First-principles data

Compound	Case	Theory	Remark	Result
SiO2 on Si(001)	regular Si-Si bond with added 2 F (charge 0; 1.1 Å into the amorphous SiO2 from the interface; nearest its centre are Si at 1.2 Å, F at 1.4 Å and O at 1.5 Å) in a stack	PBEsol on HSE06 geometries	atoms' shifts narrowly missed their lab check; one small model of the interface; atoms move off their sites	defect-induced initial-state O 1s core-level shift for one atom 4.2 Å from the defect center -0.08 eV; defect-induced initial-state Si 2p core-level shift for one atom 4.2 Å from the defect center -0.11 eV; defect-induced initial-state O 1s core-level shift for one atom 4.7 Å from the defect center 0.04 eV; defect-induced initial-state O 1s core-level shift for one atom 4.9 Å from the defect center -0.09 eV; defect-induced initial-state Si 2p core-level shift for one atom 5.1 Å from the defect center 0.01 eV; defect-induced initial-state Si 2p core-level shift for one atom 5.2 Å from the defect center -0.09 eV
monoclinic HfO2(001) between Ti3AlC(001) electrodes	H on O's site (1.6 Å into the monoclinic HfO2(001) from the electrode's outer plane; nearest its centre are H at 0.0 Å, Ti at 1.8 Å and Hf at 2.0 Å) in a stack	PBEsol on r2SCAN geometries	atoms' shifts narrowly missed their lab check; one small model of the interface; the stack's own moments are left out	defect-induced initial-state O 1s core-level shift for one atom 2.8 Å from the defect center -0.06 eV; defect-induced initial-state Al 2p core-level shift for one atom 3.2 Å from the defect center 0.02 eV; defect-induced initial-state Ti 2p core-level shift for one atom 3.4 Å from the defect center -0.02 eV; defect-induced initial-state Al 2p core-level shift for one atom 3.6 Å from the defect center 0.02 eV; defect-induced initial-state O 1s core-level shift for one atom 3.6 Å from the defect center 0.11 eV; initial-state ΔBE(O 1s) due to the defect (single atom, lower ΔBE of 2 site types 3.7 Å from defect center) -0.26 eV
amorphous InGaZnO₄ with an amorphous SiO₂ overlayer (model #2)	O vacancy (charge 0; 5.7 Å into the amorphous SiO2 from the interface; nearest its centre are Si at 1.2 Å, Si at 1.4 Å and O at 2.2 Å) in a stack	PBEsol on HSE06 geometries	atoms' shifts narrowly missed their lab check; one small model of the interface	defect-induced initial-state O 1s core-level shift for one atom 3.7 Å from the defect center -0.08 eV; defect-induced initial-state Si 2p core-level shift for one atom 3.7 Å from the defect center -0.07 eV; defect-induced initial-state O 1s core-level shift for one atom 3.9 Å from the defect center 0.02 eV; defect-induced initial-state Si 2p core-level shift for one atom 3.9 Å from the defect center -0.02 eV
TiN(111)/o-Hf₀.₅Zr₀.₅O₂/TiN(111) heterostructure with extra O at an areal density of 5.6 nm⁻²	Si on Hf's site (2.0 Å into the orthorhombic Hf0.5Zr0.5O2 from the electrode's outer plane that the polarization points towards; nearest its centre are Si at 0.0 Å, O at 1.7 Å and O at 1.8 Å) in a stack	PBEsol on r2SCAN geometries	atoms' shifts narrowly missed their lab check; one small model of the interface; the oxide has a head-to-head domain wall; includes a wider rearrangement of the stack; atoms move off their sites	defect-induced initial-state O 1s core-level shift for one atom 3.4 Å from the defect center -0.66 eV; defect-induced initial-state Zr 3d core-level shift for one atom 3.4 Å from the defect center 0.18 eV; defect-induced initial-state O 1s core-level shift for one atom 3.5 Å from the defect center -0.26 eV; defect-induced initial-state Hf 4f core-level shift for one atom 3.6 Å from the defect center -0.20 eV
amorphous SiO₂ with an amorphous Hf₀.₅Zr₀.₅O₂ overlayer	O vacancy (charge +2; 0.3 Å into the amorphous Hf0.5Zr0.5O2 from the interface; nearest its centre are O at 1.5 Å, Zr at 2.0 Å and Si at 2.1 Å) in a stack	PBEsol on HSE06 geometries	atoms' shifts narrowly missed their lab check; one small model of the interface; includes a wider rearrangement of the stack; atoms move off their sites	defect-induced initial-state O 1s core-level shift for one atom 3.4 Å from the defect center 0.21 eV; defect-induced initial-state O 1s core-level shift for one atom 3.5 Å from the defect center 1.23 eV; defect-induced initial-state Zr 3d core-level shift for one atom 3.6 Å from the defect center 0.28 eV; defect-induced initial-state O 1s core-level shift for one atom 3.6 Å from the defect center 0.56 eV; defect-induced initial-state Zr 3d core-level shift for one atom 3.8 Å from the defect center 0.33 eV
amorphous SiO₂ with an amorphous Al₂O₃ overlayer	O vacancy (charge +2; 5.2 Å into the amorphous Al2O3 from the interface; nearest its centre are O at 1.8 Å, Al at 2.0 Å and O at 2.1 Å) in a stack	PBEsol on HSE06 geometries	atoms' shifts narrowly missed their lab check; one small model of the interface; includes a wider rearrangement of the stack	defect-induced initial-state O 1s core-level shift for one atom 1.8 Å from the defect center 1.08 eV; defect-induced initial-state Al 2p core-level shift for one atom 2.0 Å from the defect center 1.32 eV; defect-induced initial-state O 1s core-level shift for one atom 2.1 Å from the defect center 1.05 eV; defect-induced initial-state Al 2p core-level shift for one atom 2.1 Å from the defect center 0.79 eV; defect-induced initial-state Al 2p core-level shift for one atom 2.6 Å from the defect center 0.40 eV; initial-state ΔBE(O 1s) due to the defect (single atom, lower ΔBE of 2 site types 2.6 Å from defect center) 0.43 eV
amorphous HfO2 on amorphous In2O3	In vacancy with added 3 H (charge +6; 3.0 Å into the amorphous In2O3 from the interface; nearest its centre are H at 0.9 Å, O at 1.0 Å and O at 2.0 Å) in a stack	PBEsol on HSE06 geometries	atoms' shifts narrowly missed their lab check; one small model of the interface; includes a wider rearrangement of the stack; an unsure alignment	initial-state O 1s core-electron binding energy shift (ΔCEBE) induced by the defect on one atom lying 3.6 Å from its centre, the 3rd of 3 classes at that radius from highest to lowest value 0.54 eV; defect-induced O 1s XPS binding energy shift in the initial-state approximation for an atom located 3.6 Å from the center of the defect, ranked 2nd of the 3 types there in descending order of value 0.71 eV; initial-state O 1s core-electron binding energy shift (ΔCEBE) induced by the defect on one atom lying 3.6 Å from its centre, the highest in value of 3 classes at that radius 2.98 eV; defect-induced initial-state O 1s core-level shift for one atom 3.8 Å from the defect center 1.23 eV; defect-induced initial-state In 3d core-level shift for one atom 4.5 Å from the defect center 0.13 eV; initial-state ΔBE(In 3d) due to the defect (single atom, lower ΔBE of 2 site types 5.2 Å from defect center) 0.23 eV
Hf0.5Zr0.5O2/SiO2 on Si(001)	O vacancy (charge +2; 2.3 Å into the amorphous SiO2 from the SiO2/Hf0.5Zr0.5O2 interface nearest the channel's lower face; nearest its centre are O at 2.6 Å, Si at 2.9 Å and O at 3.0 Å) in a stack	PBEsol on HSE06 geometries	atoms' shifts narrowly missed their lab check; one small model of the interface; includes a wider rearrangement of the stack; atoms move off their sites	initial-state contribution to the defect-induced O 1s binding-energy shift ΔE_B of an individual atom 3.7 Å from the defect center (algebraically higher of 2 distinct shifts at that distance) 0.05 eV; defect-induced initial-state O 1s core-level shift for one atom 3.8 Å from the defect center 0.00 eV; defect-induced initial-state O 1s core-level shift for one atom 3.9 Å from the defect center 0.15 eV; defect-induced initial-state Si 2p core-level shift for one atom 3.9 Å from the defect center -0.21 eV; defect-induced initial-state Si 2p core-level shift for one atom 4.0 Å from the defect center 0.03 eV
HfO2/nitrided SiO2 on Si(001)	Si dangling bond (backed by two Si and one O) with added F (charge 0; 0.2 Å into the amorphous SiO2 from the Si/SiO2 interface at the channel's upper face; nearest its centre are F at 0.8 Å, Si at 0.8 Å and O at 2.0 Å) in a stack	PBEsol on HSE06 geometries	atoms' shifts narrowly missed their lab check; one small model of the interface	mean defect-induced chemical shift of the oxygen 1s binding energy (initial state, 2 atoms at 3.8 Å from the defect centre) -0.01 eV; defect-induced initial-state Si 2p core-level shift for one atom 3.8 Å from the defect center 0.05 eV; initial-state ΔBE(Si 2p) due to the defect (single atom, lower ΔBE of 2 site types 4.0 Å from defect center) -0.03 eV; initial-state contribution to the defect-induced Si 2p binding-energy shift ΔE_B of an individual atom 4.0 Å from the defect center (algebraically higher of 2 distinct shifts at that distance) 0.05 eV; defect-induced initial-state Si 2p core-level shift for one atom 4.1 Å from the defect center -0.01 eV; defect-induced initial-state Si 2p core-level shift for one atom 4.2 Å from the defect center 0.02 eV